Q: What does detailed balance with unit sticking on rev-vdW-DF2 give for H2 adsorbed on Si-terminated Mo3Si(110) (remark: this method missed its lab check on binding energies)?
A: The log10 of the desorption rate constant in s⁻¹ at 200 °C is 11.6, the log10 of the desorption rate constant in s⁻¹ at 300 °C is 12.2 and the log10 of the desorption rate constant in s⁻¹ at 400 °C is 12.5.

Q: What does DFT-LDA give for t-phase Hf0.5Zr0.5O2 (space group P42/nmc) with 3.12 cation% Gd and 3.12 cation% Ta (stress-free, Hf15Zr15GdTaO64 SQS supercell, one configuration) (remark: not checked against measurements; 4f levels left out)?
A: The theoretical energy gap (counting any defect levels) is 3.86 eV.